Task: estimate the TASK on r2SCAN geometries result for GaAs (F-43m) with C on 3.12% of the As sites (6.9×10²⁰ cm⁻³) (periodic array of neutral dopants, at the undoped r2SCAN lattice, no spin-orbit coupling) (remark: not checked against measurements).
Answer: energy of the lowest split conduction-band-edge level in the doped crystal relative to the undoped edge -0.178 eV, spectral weight carried by the lowest level arising from the conduction-band-edge splitting 80 %, doping-induced shift of the second-lowest level of the split conduction band edge 0.300 eV and spectral weight of the second-lowest CBM-derived level 17 %

Q: What does r2SCAN on r2SCAN+rVV10 geometries give for 2H-WS2 (P63/mmc) with Br on 6.25% of the S sites (2.3×10²¹ cm⁻³) (bulk layered crystal, periodic array of neutral dopants, at the undoped r2SCAN+rVV10 lattice, no spin-orbit coupling) (remark: not checked against measurements)?
A: The energy of the lowest split conduction-band-edge level in the doped crystal relative to the undoped edge is -0.457 eV, the spectral weight carried by the lowest level arising from the conduction-band-edge splitting is 26 %, the doping-induced shift of the second-lowest level of the split conduction band edge is -0.222 eV, the spectral weight of the second-lowest CBM-derived level is 27 %, the energy change from undoped to doped crystal for the third-lowest sublevel of the conduction band minimum is -0.102 eV and the spectral weight of the third-lowest level into which the conduction band edge splits is 30 %.

Q: What does r2SCAN give for InAs (F-43m) with Ge on 6.25% of the In sites (1.1×10²¹ cm⁻³) (periodic array of neutral dopants, at the undoped r2SCAN+rVV10 lattice, no spin-orbit coupling) (remark: not checked against measurements; the doped cell's gap is inverted)?
A: The energy of the lowest split conduction-band-edge level in the doped crystal relative to the undoped edge is -0.268 eV, the spectral weight carried by the lowest level arising from the conduction-band-edge splitting is 91 %, the doping-induced shift of the second-lowest level of the split conduction band edge is 1.507 eV and the spectral weight of the second-lowest CBM-derived level is 7 %.

Task: estimate the LAK on r2SCAN geometries result for heavily antimony-doped 3C-SiC (F-43m) with 0.926% carbon-site substitution (4.5×10²⁰ cm⁻³) (periodic array of neutral dopants, at the undoped r2SCAN lattice, no spin-orbit coupling) (remark: not checked against measurements).
Answer: energy of the lowest split conduction-band-edge level in the doped crystal relative to the undoped edge -0.229 eV, spectral weight carried by the lowest level arising from the conduction-band-edge splitting 32 %, doping-induced shift of the second-lowest level of the split conduction band edge 0.007 eV and spectral weight of the second-lowest CBM-derived level 66 %